When Ba3Ac2Sb2Se3 in R3m (compare: mixture) is calculated with PBEsol, the V0 (PBEsol) is 36.29 Å³ per atom and the E_form at the PBEsol level is -1.683 eV atom⁻¹. We ran PBEsol on V-phase AlSc₂Si₂ (compare: elements) and found that its V0 (PBEsol) is 16.98 Å³ per atom and its E_form at the PBEsol level is -0.775 eV atom⁻¹.